Q: What does r²SCAN give for the V-Fe-Cu compound VFe₅Cu₂ (I4/mmm, #139) (remark: doubtful)?
A: The D(E) averaged from about 0.2 eV below to about 0.2 eV above EF is 0.552 states/eV per atom, the spin polarisation near the Fermi level is -43.84 % and the maximum local spin moment is 2.683 μ_B.

Q: What does PET-MAD-S 1.6 (machine-learned potential) give for francium bismuth antimonide (Fr₉Bi₂Sb) (Immm, #71) (-0.75% equibiaxial strain in (010)) (remark: doubtful: it relaxed to a cell whose proportions differ from the given one's by over 8%)?
A: The ΔE vs. the undeformed cell is 0.605 meV per atom and the avg. in-plane stress (+ = tension) is -0.191 GPa.

Task: estimate the LDA result for CsRb3Zn2Sn2 (Pm).
Answer: mean atomic volume 35.6 Å3/atom

Q: What does HSE06 give for Co3Pt2Fe3 (R-3m)?
A: The net magnetic moment μ is 2.10 μ_B/atom.

Q: What does HSE06+D3 give for CS₁₄ (R3̄m, #166)?
A: The calculated band gap is 3.63 eV.

Task: estimate the PET-OMat-S (machine-learned potential) result for Y2Fe8SiGe (Immm).
Answer: formation enthalpy -0.26 eV/atom

Task: estimate the r²SCAN result for the Ti-Mo-Ru-Ir compound TiMoRuIr₅ (Pmm2, #25).
Answer: ρ 17.43 g cm⁻³, average nearest-neighbor distance ⟨dNN⟩ 2.701 angstrom, unit cell dimension a 3.849 angstrom, lattice constant b 3.868 angstrom, cell parameter along the c axis 7.717 angstrom and mean bond length between the Ti site and its 12 nearest neighbours 2.740 angstrom

Task: estimate the HSE06 result for C13H11Br2N2Sb (Cm) (-1% biaxial strain in the (001) plane) (remark: doubtful: the cell may not be fully relaxed).
Answer: electron effective mass m* 2.97 m₀